HSE06@PBE gives InGaO3 (space group R-3) a theoretical largest energy gap near the Fermi level of 3.021 eV and a theoretical occupied-unoccupied gap of 3.021 eV. Experiment gives InGaO3 (β-Ga2O3 type, C2/m) a band gap of 3.3 eV (approximate). rev-vdW-DF2 gives hexagonal Ge₂Sb₂Te₅ a theoretical largest energy gap near the Fermi level of 0.265 eV and a theoretical occupied-unoccupied gap of 0.265 eV. In experiments on Ge2Sb2Te5 (P-3m1), the optical gap is 0.5 eV (hexagonal). r2SCAN gives the Te_S defect in orthorhombic Cd₃SeS₂ (space group #44) (site fraction 1/10) a theoretical largest energy gap near the Fermi level of 1.262 eV and a theoretical occupied-unoccupied gap of 1.262 eV. LDA gives a neutral In-on-Sc antisite (site 1 of 2) in Sc2In3Al3N8 (space group Cmm2) (32-atom cell) a theoretical largest energy gap near the Fermi level of 1.422 eV and a theoretical occupied-unoccupied gap of 1.422 eV. PBE gives the neutral Va_N defect (next to 3 Al and 3 Y) in trigonal YInAlN₃ (space group #156) (cell size N_atoms = 24) a theoretical largest energy gap near the Fermi level of 0.303 eV and a theoretical occupied-unoccupied gap of 0.000 eV. r2SCANh gives the Sc_Ga defect in wurtzite GaAs (space group #186) (site fraction 1/24) a theoretical largest energy gap near the Fermi level of 1.647 eV and a theoretical occupied-unoccupied gap of 1.647 eV. In the lab, GaAs (phase not stated) shows a band gap of 1.5 eV (p-type, from I-V curves on (110) surface, scanning tunneling spectroscopy). PBE0@PBE gives tetragonal ordered CdS₀.₅Se₀.₅ (space group #115) a theoretical largest energy gap near the Fermi level of 2.280 eV and a theoretical occupied-unoccupied gap of 2.280 eV. rSCAN gives orthorhombic GaScAl₂O₆ (space group #44) a theoretical largest energy gap near the Fermi level of 3.319 eV and a theoretical occupied-unoccupied gap of 3.319 eV.